At the PBEsol+D3(BJ) level, Bi₂In₂GaSbSe₉ (space group Cm) (remark: doubtful: it includes the strain energy of another functional's geometry) shows an energy of mixing from Bi2In2Sb2Se9 and Bi2In2Ga2Se9 in the C2/m structure of 5.963 meV/atom.